First-principles data

clean Ru(0001), surface Ru atom (bonded to 9 Ru, and to O of the adsorbate; 0.1 Å above the adsorbate-free surface's top heavy atom; one of 4 alike) beside reacted O2 (split into 2 × O (on Ru)), coverage 0.99 per nm² by PBEsol ΔSCF on r2SCAN+rVV10 geometries (remark: other products may be lower) => E_B(Ru 3d5/2) (E_F = 0, calibrated to one experimental line) 279.97 eV, binding energy offset of the ruthenium 3d5/2 photoemission peak from the substrate's own peak -0.03 eV